- a-SiO₂ (4.1 OH/nm²), butanal adsorbed, A = 1.45 nm², P = 10 Pa: transition-state theory on rev-vdW-DF2//r2SCAN+rVV10 (remark: not checked against measurements; one patch of a glass that a learned potential made; the slab has a lower form) log10 of the equilibrium fractional coverage by the intact molecule, ignoring reactions (250 °C) -3.6
- bare W(110) surface, HfCl4 adsorbed on a full inhibitor layer of hexanethiol (bound by HexSH → C6H13S* + ½ H2; 6.1 per nm²), A = 1.48 nm², P = 10 Pa: transition-state theory on rev-vdW-DF2//r2SCAN+rVV10 (remark: not checked against measurements; with estimated vibrations) log10 of the equilibrium fractional coverage by the intact molecule, ignoring reactions (250 °C) -11.6
- amorphous Al2O3 with 7.2 OH per nm², MoCl5 adsorbed on a full inhibitor layer of 1,2,4-triazole (bound by triazole + OH* → C2H2N3* + H2O; 2.7 per nm²), less one molecule per cell,, 1.11 nm² cell, gas at 10 Pa: transition-state theory on optB88-vdW//r2SCAN+rVV10 (remark: not checked against measurements; one patch of a glass that a learned potential made; the slab has a lower form; with estimated vibrations) log10 of the equilibrium fractional coverage by the intact molecule, ignoring reactions (400 °C) -0.6
- a-HfO₂ (6.7 OH/nm²), trichloro(cyclopentadienyl)hafnium adsorbed on a full inhibitor layer of bis(dimethylamino)dimethylsilane (bound by SiMe2(NMe2)2 + H* → SiC4H12N* + C2H7N; 1.7 per nm²), less one molecule per cell,, A = 1.19 nm², P = 10 Pa: transition-state theory on HSE06-D3(BJ)//r2SCAN+rVV10 (remark: not checked against measurements; one patch of a glass that a learned potential made; with estimated vibrations) log10 of the equilibrium fractional coverage by the intact molecule, ignoring reactions (250 °C) -0.8
- TiN(100) (clean surface), (diethylamino)trimethylsilane adsorbed, A = 1.16 nm², P = 10 Pa: transition-state theory on rev-vdW-DF2//r2SCAN+rVV10 (remark: not checked against measurements) log10 of the equilibrium fractional coverage by the intact molecule, ignoring reactions (250 °C) -8.4
- bare Mo(110), MoCl5 adsorbed on a full inhibitor layer of bis(dimethylamino)dimethylsilane (bound by SiMe2(NMe2)2 → SiC6H17N2* + ½ H2; 2.0 per nm²), less one molecule per cell,, 1.54 nm² cell, gas at 10 Pa: transition-state theory on optB88-vdW//r2SCAN+rVV10 (remark: not checked against measurements; its electronic state is in doubt; the inhibitors move aside, over an unknown barrier; with estimated vibrations) log10 of the equilibrium fractional coverage by the intact molecule, ignoring reactions (400 °C) 0.0
- bare Cu(111) surface, methoxo(methyl)bis(methylcyclopentadienyl)hafnium adsorbed on a full inhibitor layer of aniline (bound by aniline → C6H6N* + ½ H2; 5.4 per nm²), less one molecule per cell,, A = 1.48 nm², P = 10 Pa: transition-state theory on r2SCAN+rVV10 (remark: not checked against measurements; with estimated vibrations) log10 of the equilibrium fractional coverage by the intact molecule, ignoring reactions (250 °C) -9.8
- bare Ru(0001) surface, trihydrido(trimethylamine)aluminium adsorbed, A = 1.01 nm², P = 10 Pa: transition-state theory on r2SCAN+rVV10 log10 of the equilibrium fractional coverage by the intact molecule, ignoring reactions (250 °C) 0.0